α-cristobalite SiO2(101) with 4.9 single silanols per nm², reaction O-H* + Si(nPr)Cl3 → O-Si(nPr)Cl2* + HCl (first ligand exchange), 1.63 nm² cell / rev-vdW-DF2//r²SCAN+rVV10 (remark: not checked against measurements) / adsorption energy before reaction (negative if bound): -0.54 eV / reaction energy ΔE, separated reactants → separated products: -0.42 eV / reaction energy at the most stable site found, from separated reactants to separated products: -0.56 eV / reaction energy from separated reactants to adsorbed products, before desorption: -0.88 eV / ΔE_des of the gaseous product: 0.47 eV
Cu-site Al in amorphous Cu50Zr50, site average / RPBE on r²SCAN geometries (remark: the same calculation in r2SCAN missed its lab check; a learned potential made the glass; some hops end in hardly any well; only 1 site gave a value; sites were chosen for an easy hop of the host's atom) / excess activation energy of vacancy-mediated hopping over Cu's own (hop barrier difference less vacancy binding): -0.31 eV
amorphous Ga2O3, O atom (neighbours Ga at 1.76 Å (which has 4 O), Ga at 1.84 Å (4 O), Ga at 2.31 Å (5 O); 2.77 Å from the defect) at an O vacancy (charge +2; the missing O was bonded to 3 Ga; nearest metals Ga at 2.1 Å, Ga at 2.4 Å, Ga at 3.0 Å, Ga at 3.2 Å and Ga at 3.5 Å), 1 eV broadening, energy scale calibrated to ZnO's measured peak / r²SCAN with half a core hole (remark: not checked against measurements; a learned potential made the glass; the structure isn't a minimum in HSE06; includes a lasting rearrangement of the glass) / peak absorption cross section at the oxygen K edge (1st peak out of 2): 1.19 Mb / σ_abs at O K-edge peak 2 of 2: 0.79 Mb
bare (100) face of TiN, reaction [C2H5O]* + MoOCl4 → Cl* + [C2H5O]MoOCl3 at a full inhibitor layer of ethanol (bound by EtOH → C2H5O* + ½ H2; 6.7 per nm²), 1.78 nm² supercell, gas pressure 10 Pa / transition-state theory on optB88-vdW//r²SCAN+rVV10 (remark: not checked against measurements; each molecule is taken to wait as the bound ion; from a constrained structure, not a true saddle; with estimated vibrations) / log10 of the probability of reaction per gas-surface collision at 400 °C: -10.8
CH2NC(CH3)NCH_ad → CH2NC(CH3)NC_ad + H_ad on δ-Ni2Si (100) (Ni-terminated, axes b < a < c) / RPBE//rev-vdW-DF2 / activation energy (E_a) relative to the adsorbed reactant state: 0.57 eV
a free-standing (010) film of 6 cation layers cut from polar orthorhombic (Pca21) Hf0.5Zr0.5O2, polar axis c, Hf and Zr in alternate planes, bare / r²SCAN+rVV10 (remark: not checked against measurements) / polar displacement at the film center normalized to the bulk value (along the bulk polar direction): 110 % / in-plane polar displacement of cations relative to anions at the film centre (magnitude): 0.317 Å / out-of-plane polar displacement of cations relative to anions at the film centre (magnitude): 0.000 Å
layered hexagonal AlN alloyed with Lu (50% of the cation sublattice), flat layers imposed, fully relaxed, single Al24Lu24N48 SQS / LDA (remark: the same calculation in HSE06 missed its lab check) / computed bandgap energy (counting any defect levels): 0.86 eV
purple plague (AuAl2) (space group Fm-3m) / RPBE + Boltzmann transport (remark: the same calculation in r2SCAN missed its lab check) / electron mean free path λ at 295 K, from the ρλ product and the phonon-limited resistivity: 16.1 nm / electronic mean free path at 295 K, weighted by contribution to the current: 17.3 nm